[r2SCAN+rVV10] Re_5 on clean C54 TiSi2(001), most stable isomer not lying flat on the surface (remark: the thin slab distorts; the surface is metastable, as it has a lower form): min. d(Re–Re), intracluster = 2.48 angstrom, shortest adsorbate–Si(surface) distance = 2.36 angstrom, Σq_Bader over the cluster atoms = -2.32 e, net Hirshfeld spin moment of the cluster = 0.1 μB, metal–support adhesion energy of the whole cluster, with the free cluster held in its adsorbed shape (positive if bound) = 17.34 eV